{"compound": "ordered Ge0.25Si0.75O2", "space_group": "Cmmm", "method": "TPSS", "calculated bandgap energy [eV]": 3.78}
{"compound": "Fe4Co3Pt", "space_group": "Cmmm", "system": "-1% uniaxial strain along [010]", "method": "GGA-PBE", "calculated bandgap energy [eV]": 0.00}